Formula	Symmetry	System	Method	Remark	Substitutional energy [eV]
Y2PCl3	P4/mmm	S substituting for P, 1 in 4	r²SCAN	-	-2.25
InGaAl2Sb4	Pm	Hg substituting for Al (site 1 of 2), 1 in 8	TPSS	doubtful: it includes the strain energy of another functional's geometry	0.84